ScNiBC (#129) | DFT (r2SCAN) | width of the hyperbolic range of photon energy: 0.00 eV | chroma C*: 2 | lightness L*: 75 | redness a*: 0.00 | yellowness b*: 2 | least plasma energy over polarisations: 2.59 eV
Nd3N2 (#164), (10-13) facet | DFT (r2SCAN) | surface energy: 0.89 J/m²
ScPtP (#62) | DFT (r2SCAN) (remark: only rough, in a semimetal) | ratio of the second-greatest to the greatest of the three principal plasma energies: 0.86
CaF2-type cobalt disilicide, (110) facet, non-spin-polarized | DFT (r2SCAN) | surface energy: 1.96 J/m²
Y3Pd5 (#63) | phonons alone in r²SCAN, at 300 K | mean free path of electrons at 300 K in r2SCAN: 11.5 nm
kotulskite (PdTe) (P63/mmc), (10-11) surface | DFT (r2SCAN) | surface energy: 0.41 J/m²
Ca2La2In2N (#141) | hybrid DFT (HSE06) | density: 5.41 g/cm³ | energy above competing phases: 46 meV/atom
YZrF7 (#4) | r²SCAN0 | formation energy: -4.35 eV per atom
Ca2ScO3 (#71) | DFT (r2SCAN) | formation energy: -3.13 eV per atom
CuBr2 (C2/m) | r²SCAN+rVV10 | bulk modulus: 21 GPa
ZrSnO4 (#13) | hybrid DFT (HSE06) | magnetic moment: 0.00 μB per atom
Cd2Ge2AsP3 (#5) | DFT (r2SCAN) | density: 4.83 g/cm³ | energy above competing phases: 2 meV/atom | cohesive energy: 3.03 eV/atom
Sc2TiO5 (Cmcm) | DFT (r2SCAN) | formation energy: -3.66 eV per atom
ZrTi3As2 (#107) | r²SCAN+rVV10 | magnetic moment: 0.00 μB per atom
LiLa4NiO8 (#65) | r²SCAN+U | magnetic moment: 0.00 μB per atom
Zn3BeO4 (I-42m) | G₀W₀@r²SCAN (with r²SCAN's spin-orbit coupling added) | calculated least direct gap by G0W0 with spin-orbit coupling: 3.98 eV | calculated excess of the least direct gap over the band gap by G0W0 with spin-orbit coupling: 0.00 eV
Ca3(BO3)P (#194), temperature: 300, mass of: Ca, mass: 87.6 | Boltzmann equation in r²SCAN, with Ca's mass set to 87.6 | share of the lattice thermal conductivity that is tunnelling between modes at 300 K by the Boltzmann equation in r2SCAN, with one element's mass changed: 8.00 % | share of the heat-carrying phonons' scattering that is by four-phonon collisions at 300 K by the Boltzmann equation in r2SCAN, with one element's mass changed: 7.4 % | free path beyond which half of the heat is carried at 300 K by the Boltzmann equation in r2SCAN, with one element's mass changed: 28.0 nm | lattice thermal conductivity along a at 300 K by the Boltzmann equation in r2SCAN, with one element's mass changed: 2.45 W/(m K) | lattice thermal conductivity along b at 300 K by the Boltzmann equation in r2SCAN, with one element's mass changed: 2.45 W/(m K) | lattice thermal conductivity along c at 300 K by the Boltzmann equation in r2SCAN, with one element's mass changed: 3.03 W/(m K)
ZnInAsTe (R3m) | evGW0 | calculated band gap: 1.19 eV
C14 Laves phase NbFe2 (P63/mmc) | DFT (r2SCAN) | magnetic moment: 1.48 μB per atom
BaNiO3 (barium nickelate) (#185) | HSEsol | calculated band gap: 3.38 eV
GaPSe2S2 (#5) | the Bethe-Salpeter equation for an X-ray absorption spectrum (on r²SCAN's bands) | cross-section at the first peak of the S K edge by the Bethe-Salpeter equation: 0.32 Mb
Dy2CdTe4 (Fd-3m), (100) surface | r²SCAN+rVV10 (remark: may be polar) | surface energy: 0.60 J/m²
InAsSe (#62) | HSE06 with spin-orbit coupling, on the junction's k-mesh | calculated band gap of the junction's crystal, with spin-orbit coupling: 1.24 eV
Ba2ZnSb2 (#72) | Boltzmann equation in r²SCAN | share of the lattice thermal conductivity that is tunnelling between modes at 300 K by the Boltzmann equation in r2SCAN: 6.77 % | ratio of the best direction's lattice thermal conductivity to the worst's at 300 K by the Boltzmann equation in r2SCAN: 1.41 | lattice thermal conductivity in its worst direction at 300 K by the Boltzmann equation in r2SCAN: 1.20 W/(m K) | mean width of the phonons, as a share of their frequency, at 300 K by the Boltzmann equation in r2SCAN: 1.88 % | mean lattice thermal conductivity at 300 K by the Boltzmann equation in r2SCAN: 1.45 W/(m K)